DFT results

Compound & Case & Method & Remark & in-plane surface stress τ in the direction of the 5.27 Å cell vector (positive in tension) [N/m] & Surface stress component perpendicular to the 5.27 Å axis (positive in tension) [N/m] & Magnitude of the shear component of the surface stress along the 5.27 Å axis [N/m] \\
\hline
a free-standing (110) film of 8 cation layers cut from monoclinic (P21/c) Hf0.5Zr0.5O2 & Hf and Zr in alternate planes, 1×2 cell, bare & r2SCAN+rVV10 & not checked against measurements & -2.59 & 1.62 & 0.23 \\